When GeAsO₃ (Fm-3m) is calculated with SevenNet-l3i5 (machine-learned potential) (remark: without LO-TO splitting), the highest zone-center phonon frequency is 672 cm-1.
When a sheet of Ge₂PBr (-2% biaxial strain in its plane) is calculated with PBEsol (remark: without LO-TO splitting), the highest zone-center phonon frequency is 376 cm-1.
When InF₃ (indium(III) fluoride) (Pm-3m) (-1% biaxial strain in the (110) plane) is calculated with PBE (remark: without LO-TO splitting), the highest zone-center phonon frequency is 552 cm-1.
We ran PBEsol on Pt₇Au (Fm-3m) (remark: without LO-TO splitting) and found that its highest zone-center phonon frequency is 200 cm-1.